## Ga5Zn4CsTe3Se9(010) (space group P1)
r2SCAN+rVV10 results
E_surf: 0.5 J m⁻²

## Ca13Pb2Ti15Tc2O48 (space group P1), (01-1) surface
DFT (r2SCAN) results
E_surf: 1.2 J m⁻²

## Ba3NF3 (space group P21/m), (40-1) surface
DFT (r2SCAN) results
remark: perhaps lowered by a distortion
E_surf: 0.3 J m⁻²

## Co3Fe5(211) (space group Im-3m)
DFT (r2SCAN) results
E_surf: 2.9 J m⁻²